First-principles data

## alpha-cristobalite SiO<sub>2</sub> (101) surface carrying 4.9 × 10¹⁴ single silanols/cm², band of the O-H stretch of hydrogen-bonded OH bonded to Si (the 2nd highest in wavenumber of 3 such; one mode per cell) at the reacting site after the step O-H* + Si(nPr)(OMe)3 → O-Si(OMe)3* + C3H8, 1.6 nm² cell
rev-vdW-DF2 results
remark: such values missed their lab check in r2SCAN+rVV10; the product may have lower forms
wave number (harmonic): 3431 cm⁻¹